First-principles data

Task: estimate the DFT-PBEsol result for CuIn2 (space group Fm-3m).
Answer: lowest zone-center optical phonon frequency (negative if imaginary) 124.7 cm^-1

Task: estimate the DFT-PBEsol result for In2GaAs3 (space group P3m1).
Answer: lowest zone-center optical phonon frequency (negative if imaginary) 38.40 cm^-1

Task: estimate the SevenNet-l3i5 (machine-learned potential) result for TiNb (space group Cmmm).
Answer: lowest zone-center optical phonon frequency (negative if imaginary) 88.36 cm^-1

Task: estimate the PW91 result for CdZnSe2 (space group P3m1).
Answer: lowest zone-center optical phonon frequency (negative if imaginary) 35.42 cm^-1

Q: What does DFT-PBEsol give for ordered Si0.5Ge0.5 (space group Pm) (-1% uniaxial deformation along [001])?
A: The lowest zone-center optical phonon frequency (negative if imaginary) is 61.40 cm^-1.

Task: estimate the PET-OMat-S (machine-learned potential) result for InSrH3 (space group Pm-3m) (fixed LiSrH3 cell).
Answer: lowest zone-center optical phonon frequency (negative if imaginary) -149.6 cm^-1

Task: estimate the PBE+D3(BJ) result for 1T-stannic selenide (1 GPa).
Answer: lowest zone-center optical phonon frequency (negative if imaginary) 129.5 cm^-1

Task: estimate the DFT-PBE result for cotunnite HfO2 (space group Pnma) (at 4.5 GPa).
Answer: lowest zone-center optical phonon frequency (negative if imaginary) 82.20 cm^-1, direction-averaged optical dielectric constant 5.650 and isotropically averaged refractive index n(λ → ∞) 2.377
As measured, HfO2 (phase not stated) at ambient pressure has an electronic permittivity of 4 (from refractive index squared) and a refractive index of 1.95 (infrared).

Q: What does GFN1-xTB (tight binding) give for AsGa3N4 (space group P3m1) (fixed InGa3N4 cell)?
A: The lowest zone-center optical phonon frequency (negative if imaginary) is -123.9 cm^-1.

Task: estimate the PET-OMat-S (machine-learned potential) result for nickel monosilicide (NiSi) (space group Pmmn) ((001) biaxial strain, ε_∥ = +1.5%, ε_⊥ = 0).
Answer: lowest zone-center optical phonon frequency (negative if imaginary) 173.0 cm^-1

Task: estimate the CHGNet 0.3.0 (machine-learned potential) result for Sr3HfZr2O9 (space group P4/mmm).
Answer: lowest zone-center optical phonon frequency (negative if imaginary) 20.40 cm^-1

Q: What does PET-OMAD-S (machine-learned potential) give for GeSi11 (space group Pmm2)?
A: The lowest zone-center optical phonon frequency (negative if imaginary) is 84.84 cm^-1.

Q: What does DFT-PBEsol give for In3AsSb2 (space group Imm2) (+1.5% equibiaxial strain in (001))?
A: The lowest zone-center optical phonon frequency (negative if imaginary) is 40.55 cm^-1.

Task: estimate the PET-OMAD-S (machine-learned potential) result for Li2ScTaTe4 (space group P2/m).
Answer: lowest zone-center optical phonon frequency (negative if imaginary) 35.40 cm^-1

Q: What does DFT-PBEsol give for ordered CdS0.5Se0.5 (space group R3m)?
A: The lowest zone-center optical phonon frequency (negative if imaginary) is 37.61 cm^-1.

Task: estimate the DFT-PBE result for a sheet of ordered W0.5Mo0.5Te2 (under an in-plane biaxial strain of +0.8%).
Answer: lowest zone-center optical phonon frequency (negative if imaginary) 70.54 cm^-1

Q: What does DFT-PBEsol give for ordered Sn0.125Si0.875 (space group R3) (1.5 GPa)?
A: The lowest zone-center optical phonon frequency (negative if imaginary) is 47.65 cm^-1.

Task: estimate the revPBE result for Ta2NbP3 (space group P-6).
Answer: lowest zone-center optical phonon frequency (negative if imaginary) 33.80 cm^-1

Task: estimate the DFT-PBEsol result for calcium carbodiimide (CaCN2) (space group R-3m) (-1% equibiaxial strain in (0001)).
Answer: lowest zone-center optical phonon frequency (negative if imaginary) 252.8 cm^-1, direction-averaged optical dielectric constant 3.483 and isotropically averaged refractive index n(λ → ∞) 1.866

Q: What does PET-OMat-S (machine-learned potential) give for Co3NiAl4 (space group R3)?
A: The lowest zone-center optical phonon frequency (negative if imaginary) is 133.7 cm^-1.

Task: estimate the DFT-PBE result for Ti3NbN4 (space group P4/mmm).
Answer: lowest zone-center optical phonon frequency (negative if imaginary) 149.4 cm^-1

Q: What does PET-OMat-S (machine-learned potential) give for RuCo2Ni (space group P-6m2)?
A: The lowest zone-center optical phonon frequency (negative if imaginary) is 115.1 cm^-1.

Task: estimate the DFT (LDA) result for GaAlAsSb (space group R3m).
Answer: lowest zone-center optical phonon frequency (negative if imaginary) 57.27 cm^-1

Q: What does MACE-MPA-0 (machine-learned potential) give for In2GaAlS6 (space group P-6m2)?
A: The lowest zone-center optical phonon frequency (negative if imaginary) is -83.57 cm^-1.